Calculated properties

Compound & Space group & Theory & Remark & Theoretical band gap [eV] \\
\hline
UAgSmO$_{5}$ & P2$_{1}$/c & r2SCAN & 4f levels left out & 1.59 \\
MoFeBiSbO$_{7}$ & Cc & HSE06 & - & 1.61 \\
Ta$_{4}$HgO$_{11}$ & Ima2 & HSEsol & - & 4.58 \\
bismuth vanadate (BiVO$_{4}$) & P3$_{1}$21 & r2SCAN & - & 2.89 \\